{"compound": "Fddd Sc2S3(001) on P-43m Cu3NbS4(110)", "method": "r2SCAN+rVV10", "work per unit area to separate the interface into two free surfaces [J m⁻²]": 0.908, "shortest nearest-neighbor distance across the interface [Å]": 2.16, "interfacial dipole shift [eV]": 0.136}
{"compound": "GaN(110) [F-43m] with an Ag2SO4(011) [Fddd] overlayer", "method": "r2SCAN+rVV10", "work per unit area to separate the interface into two free surfaces [J m⁻²]": 1.59, "shortest nearest-neighbor distance across the interface [Å]": 2.01, "interfacial dipole shift [eV]": -0.824}
{"compound": "Bi2MgO6(100) [P42/mnm] with a TiAl(001) [P4/mmm] overlayer, lattice match 3", "method": "r2SCAN+rVV10", "shortest nearest-neighbor distance across the interface [Å]": 1.73, "interfacial dipole shift [eV]": -1.08}
{"compound": "Pm-3m CsAu(110) on Pmc21 AlInN2(100) [wurtzite (11-20)]", "method": "r2SCAN+rVV10 with HSE06 band edges", "valence band discontinuity ΔEv (positive if higher in CsAu) [eV]": 0.659, "conduction band discontinuity ΔEc (positive if higher in CsAu) [eV]": -0.786}
{"compound": "Pm-3m TiRu(110) on Fd-3m Bi2Sn2O7(110)", "method": "r2SCAN+rVV10", "shortest nearest-neighbor distance across the interface [Å]": 1.85, "interfacial dipole shift [eV]": 0.238}
{"compound": "NaF(100) [Fm-3m] with a TiN(100) [Fm-3m] overlayer", "method": "r2SCAN+rVV10", "remark": "this method failed a lab check: work of separation", "work per unit area to separate the interface into two free surfaces [J m⁻²]": 0.363}
{"compound": "B2 MnNi", "space_group": "Pm-3m, no. 221", "method": "r²SCAN", "net magnetic moment μ [Bohr magnetons per atom]": 2.40}
{"compound": "SiSe2(100) [Ibam] with a Ba3P2O8(0001) [R-3m] overlayer", "method": "r2SCAN+rVV10", "work per unit area to separate the interface into two free surfaces [J m⁻²]": 0.153, "shortest nearest-neighbor distance across the interface [Å]": 3.56, "interfacial dipole shift [eV]": -0.0887}